First-principles data

PtAl2 (platinum dialuminide) in Fm-3m, cubic, F interstitial (F_i), HF/H2 atmosphere at 1 bar per gas, in the absence of compound formation / PBEsol on rescaled r2SCAN geometries (remark: not checked against measurements; a lower, broken-up form of the interstitial isn't counted) / log10 of the solubility in F atoms per host atom (100 °C): -20.8 / log10 of the solubility in F atoms per host atom (400 °C): -13.1 / log10 of the solubility in F atoms per host atom (800 °C): -9.5
NbAl3 in I4/mmm, interstitial F, under 1 bar of F2, if no compound forms / RPBE on rescaled r2SCAN geometries (remark: not checked against measurements; beyond the dilute limit, so only a formal value) / log10 of the solubility in F atoms per host atom (100 °C): -1.6
Al3Ru2 in I4/mmm, tetragonal, F interstitial (F_i), F2 partial pressure of 1 bar, provided no compound precipitates / RPBE on rescaled r2SCAN geometries (remark: not checked against measurements) / log10 of the solubility in F atoms per host atom (100 °C): -5.4 / log10 of the solubility in F atoms per host atom (400 °C): -4.6 / log10 of the solubility in F atoms per host atom (800 °C): -4.2
AlIr in Pm-3m, cubic, F interstitial (F_i), F2 partial pressure of 1 bar, provided no compound precipitates / RPBE on rescaled r2SCAN geometries (remark: not checked against measurements; the real crystal is probably full of vacancies, unlike this ideal one) / log10 of the solubility in F atoms per host atom (100 °C): -32.3 / log10 of the solubility in F atoms per host atom (400 °C): -19.5 / log10 of the solubility in F atoms per host atom (800 °C): -13.6
Co (cobalt) in Fm-3m, cubic, F–vacancy complex, ferromagnetic host with equilibrated vacancies, in 1 bar HF + 1 bar H2, compound phases excluded / RPBE (remark: not checked against measurements) / log10 of the solubility in F atoms per host atom (100 °C): -49.2 / log10 of the solubility in F atoms per host atom (400 °C): -28.6 / log10 of the solubility in F atoms per host atom (800 °C): -18.9
TiAl3 (titanium trialuminide) in I4/mmm, tetragonal, F interstitial (F_i), HF/H2 atmosphere at 1 bar per gas, in the absence of compound formation / RPBE on rescaled r2SCAN geometries (remark: not checked against measurements) / log10 of the solubility in F atoms per host atom (100 °C): -26.8 / log10 of the solubility in F atoms per host atom (400 °C): -16.7 / log10 of the solubility in F atoms per host atom (800 °C): -12.0
Cu (copper) in Fm-3m, cubic, F–vacancy complex, vacancies in thermal equilibrium, HF and H2 partial pressures of 1 bar each, neglecting compound formation / r²SCAN (remark: not checked against measurements; it has a very soft mode at the vacancy, so its vibrations are rough) / log10 of the solubility in F atoms per host atom (100 °C): -29.5 / log10 of the solubility in F atoms per host atom (400 °C): -17.3 / log10 of the solubility in F atoms per host atom (800 °C): -11.6
WN (tungsten mononitride) in Pm-3m, cubic, F interstitial (F_i), F on the N site with the host atom pushed off it, p(HF) = p(H2) = 1 bar, assuming no compound formation / r2SCAN+rVV10 on rescaled r2SCAN geometries (remark: not checked against measurements; the lowest interstitial has a host atom off its site, which may take a high barrier to reach; in the undisturbed crystal it would dissolve less, bind to vacancies much more strongly and perhaps move faster) / log10 of the solubility in F atoms per host atom (100 °C): -24.7 / log10 of the solubility in F atoms per host atom (400 °C): -15.6 / log10 of the solubility in F atoms per host atom (800 °C): -11.3
Ta in Im-3m, interstitial F, under 1 bar each of HF and H2, if no compound forms / PBEsol on rescaled r2SCAN geometries (remark: not checked against measurements) / log10 of the solubility in F atoms per host atom (100 °C): -23.9 / log10 of the solubility in F atoms per host atom (400 °C): -15.0 / log10 of the solubility in F atoms per host atom (800 °C): -10.7
TaC (tantalum monocarbide) in Fm-3m, cubic, F interstitial (F_i), F on the C site with the host atom pushed off it, p(HF) = p(H2) = 1 bar, assuming no compound formation / RPBE on rescaled r2SCAN geometries (remark: not checked against measurements) / log10 of the solubility in F atoms per host atom (100 °C): -80.6 / log10 of the solubility in F atoms per host atom (400 °C): -46.2 / log10 of the solubility in F atoms per host atom (800 °C): -30.2
Rh (rhodium metal) in Fm-3m, cubic, F–vacancy complex, vacancies in thermal equilibrium, F2 partial pressure of 1 bar, neglecting compound formation / r2SCAN+rVV10 on rescaled r2SCAN geometries (remark: not checked against measurements) / log10 of the solubility in F atoms per host atom (100 °C): -15.7 / log10 of the solubility in F atoms per host atom (400 °C): -9.6 / log10 of the solubility in F atoms per host atom (800 °C): -6.8
Mo in Im-3m, F trapped at a vacancy, vacancies in equilibrium, under 1 bar each of HF and H2, if no compound forms / r²SCAN (remark: not checked against measurements) / log10 of the solubility in F atoms per host atom (100 °C): -54.9 / log10 of the solubility in F atoms per host atom (400 °C): -32.0 / log10 of the solubility in F atoms per host atom (800 °C): -21.2
RuSi (ruthenium monosilicide) in Pm-3m, cubic, F interstitial (F_i), F2 partial pressure of 1 bar, provided no compound precipitates / PBEsol on rescaled r2SCAN geometries (remark: not checked against measurements) / log10 of the solubility in F atoms per host atom (100 °C): -40.1 / log10 of the solubility in F atoms per host atom (400 °C): -24.0 / log10 of the solubility in F atoms per host atom (800 °C): -16.5
TiSi2 (titanium disilicide) in Cmcm, orthorhombic, F interstitial (F_i), F2 partial pressure of 1 bar, provided no compound precipitates / r²SCAN (remark: not checked against measurements) / log10 of the solubility in F atoms per host atom (100 °C): -9.6 / log10 of the solubility in F atoms per host atom (400 °C): -7.2 / log10 of the solubility in F atoms per host atom (800 °C): -6.0
Ti2N (dititanium nitride) in P4_2/mnm, tetragonal, F interstitial (F_i), HF/H2 atmosphere at 1 bar per gas, in the absence of compound formation / r²SCAN (remark: not checked against measurements) / log10 of the solubility in F atoms per host atom (100 °C): -3.3 / log10 of the solubility in F atoms per host atom (400 °C): -3.8 / log10 of the solubility in F atoms per host atom (800 °C): -4.0
HfN (hafnium mononitride) in Fm-3m, cubic, F interstitial (F_i), F2 partial pressure of 1 bar, provided no compound precipitates / r²SCAN (remark: not checked against measurements) / log10 of the solubility in F atoms per host atom (100 °C): -6.1 / log10 of the solubility in F atoms per host atom (400 °C): -5.6 / log10 of the solubility in F atoms per host atom (800 °C): -5.3